DFT results

Q: What does RPBE on rescaled r2SCAN geometries give for a pair of substitutional molybdenum atoms on the Cu sublattice of cubic Cu (#225) (separated by 4.41 Å, their lattice sites by 4.37 Å, 2 host atoms adjacent to both, 108-site supercell) (remark: the same calculation in r2SCAN missed its lab check on indium's pairs in Cu and Ag; the interaction reaches far, so further shells and periodic images may matter)?
A: The binding energy (positive for attraction) is 0.175 eV.

Q: What does PBEsol on rescaled r2SCAN geometries give for the Cl_Mo-H_i pair in cubic Mo (#229) (108-site cell, d_pair = 3.29 Å, 1 host neighbor in common, CN(H–Mo) = 4) (remark: not checked against measurements)?
A: The binding energy (positive for attraction) is 0.049 eV.

Q: What does r2SCAN give for the C-H pair (interstitial C and interstitial H) in Ru (P63/mmc) (96-site supercell) (remark: not checked against measurements)?
A: The binding energy Eb in the most energetically favorable arrangement identified (positive values indicate attraction) is 0.013 eV.

Q: What does PBEsol on rescaled r2SCAN geometries give for the Al-F complex (substitutional Al and off-center substitutional F on two Ir sites) in cubic Ir (#225) (108-site cell, d_pair = 1.81 Å, site-to-site distance 2.72 Å, no host neighbors in common, CN(F–Ir) = 2) (remark: the same calculation in r2SCAN missed its lab check on indium's pairs in Cu and Ag; may include binding to the vacancy beside F)?
A: The binding energy (positive for attraction) is 0.883 eV.